Computed values

## bcc Au, (111) slab, slab thickness = 8.4 Å
DFT (PBEsol) results
average DOS within approximately ±0.2 eV of the Fermi level: 0.376 states/eV per atom

## PdNiGeSi (Pmn21, No. 31), (010) slab, slab thickness = 11.1 Å
DFT (PBE) results
average DOS within approximately ±0.2 eV of the Fermi level: 0.454 states/eV per atom

## Hf3ZrN4 (Imm2, No. 44), (100) slab, slab thickness = 6.3 Å
DFT (PBE) results
average DOS within approximately ±0.2 eV of the Fermi level: 0.597 states/eV per atom

## MnZnPd2 (Pmmm, No. 47), (110) slab, slab thickness = 4.5 Å
DFT (PBE) results
average DOS within approximately ±0.2 eV of the Fermi level: 0.427 states/eV per atom
spin polarization P close to the Fermi level: -15.70 %
maximum local spin moment: 3.935 μB

## Co2Cu (I4/mmm, No. 139), (100) slab, slab thickness = 3.8 Å
PW91 results
average DOS within approximately ±0.2 eV of the Fermi level: 1.185 states/eV per atom
spin polarization P close to the Fermi level: -77.14 %
maximum local spin moment: 1.898 μB

## CuAl3 (C2/m, No. 12), (010) slab, slab thickness = 5.6 Å
DFT-LDA results
average DOS within approximately ±0.2 eV of the Fermi level: 0.396 states/eV per atom

## Fe2PtNi (Pmmm, No. 47)
DFT (PBEsol) results
average DOS within approximately ±0.2 eV of the Fermi level: 0.622 states/eV per atom
avg. Fermi velocity v_F: 4.134 10⁵ m/s
spin polarization P close to the Fermi level: -42.43 %
maximum local spin moment: 2.688 μB

## ReCoB (Pnma), (100) surface, 5.6 Å film
DFT (PBEsol) results
average DOS within approximately ±0.2 eV of the Fermi level: 0.803 states/eV per atom